First-principles data

1. m-hafnium oxide, indium-lithium pair (In_Hf–Li_i), charge +1, spin 1/2, about C1 symmetry, nucleus: In with 7 O at 2.11 to 2.46 Å and 1 Li at 2.36 Å, part of the defect, 4.44 Å from the atom with the most spin: DD-PBE0 on HSE06 geometries (remark: the isotropic part lacks core polarization) A_iso(¹¹⁵In) -133 MHz, b(¹¹⁵In) (A∥ = a + 2b) 6.47 MHz
2. hexagonal titanium in P6_3/mmc, freestanding 0.76-nm-thick (10-10)-oriented thin film, 6-atomic-layer slab, both surfaces Ti-terminated and cut 0.85 Å above the next layer, T = 300 K, transport along [1-210], projected onto atomic spheres: r2SCAN meta-GGA (remark: a lower magnetic state may have been missed; the relaxation wasn't fully converged; magnetic here, unlike the bulk, perhaps spuriously; functionals differ widely on its moments) fraction of the ballistic conductance carried by layer 1 from the top 22.2 %, fraction of the ballistic conductance carried by layer 2 from the top 16.1 %, fraction of the ballistic conductance carried by layer 3 from the top 11.6 %